Simulation summary

Within r2SCAN+rVV10, AuPd$_{2}$Te$_{3}$Se$_{3}$ in R3 is found to have a calculated E$_{gap}$ of 0.00 eV.
Within HSE06 hybrid DFT, CaCl$_{2}$F$_{8}$ in I422 is found to have a calculated E$_{gap}$ of 5.31 eV.